ωB97M-V/SMD//B3LYP-D4 gives the second transition state in the aqueous oxidation of the Ge-Sn bond of GeF3-SnH3 (a cluster model of GeSn) by H2O2 (3 further explicit waters, etchant at 1 mol/L, multistep oxidation; at this point: Sn-O forms, Ge-Sn breaks and Ge-O breaks) a Ge-Sn Wiberg bond order (bond to the leaving group) of 0.46, an intrinsic atomic orbital charge on the central Ge of 1.16 e and an intrinsic atomic orbital charge on the leaving Sn of 0.93 e.